PBEsol ΔSCF on r2SCAN+rVV10 geometries predicts that a Ta atom (in C8H24N4Ta; bonded to 4 N, and to W of the surface) of the adsorbed product of the step Ta(NMe2)5 → Ta(NMe2)4* + NMe2* on adsorbate-free W (110) facet (coverage = 0.88/nm2) (remark: not checked against measurements; the product may have lower forms; less sure for a transition metal in a compound) has a core-level Ta 4f7/2 binding-energy shift (relative to Ta bonded to 5 N in gaseous Ta(NMe2)5, after adding the adsorbate-free surface's work function) of -0.33 eV. r2SCAN ΔSCF on r2SCAN+rVV10 geometries predicts that a surface Ta atom (bonded to 3 N, and to O of the adsorbate; level with the adsorbate-free surface's top heavy atom) beside reacted MeOH (split into CH3O (on Ta) and H (on Ta)) on bare θ-TaN(0001), ending in Ta (coverage = 1.12/nm2) (remark: its lab check passed, but had no case like this; the surface is metastable, as it has a lower form; other products may be lower) has a ΔBE(Ta 4f7/2) vs. the substrate peak of -0.63 eV, a ΔBE_initial(Ta 4f7/2) vs. substrate peak of -0.20 eV and a final-state contribution to the Ta 4f7/2 core-level shift relative to the substrate peak of -0.43 eV.